Simulation summary

Hg2Zn3Se3STe (space group Pm)
functional: r²SCAN
ΔH$_{mix}$ relative to Hg$_2$Zn$_3$Se$_4$Te (R3m) and Hg$_2$Zn$_3$S$_4$Te (R3m): 1.815 meV per atom

Hg$_2$Zn$_3$Se$_2$S$_2$Te (space group Pm)
functional: r²SCAN
ΔH$_{mix}$ relative to Hg$_2$Zn$_3$Se$_4$Te (R3m) and Hg$_2$Zn$_3$S$_4$Te (R3m): 2.760 meV per atom